| crystal | symmetry | system | observed | theory | remark | room-temperature resistivity [μΩ cm] |
|---|---|---|---|---|---|---|
| MgScCu2 | No. 123 | - | - | DFT (PBEsol) | - | 12.2 |
| TiTaPdAl3 | No. 38 | - | - | DFT (r2SCAN) | - | 25.4 |
| GeSi2C2Sn | No. 156 | - | - | DFT (r2SCAN) | - | 46.4 |
| Nb4Cu3 | No. 191 | - | - | DFT (PBEsol) | - | 41.9 |
| NiSi2 | No. 225 | under uniaxial strain of +3% in the [110] direction | unstrained NiSi2 (Fm-3m): resistivity = 50 μΩ cm (approximate) | DFT (r2SCAN) | - | 11.6 |
| Ta3MoSnP3 | No. 38 | - | - | DFT (PBEsol) | doubtful | 100.4 |
| NiGaAl | No. 216 | - | - | DFT (r2SCAN) | - | 6.1 |
| BaZn2AlSn | I4mm | - | - | DFT (PBEsol) | - | 25.2 |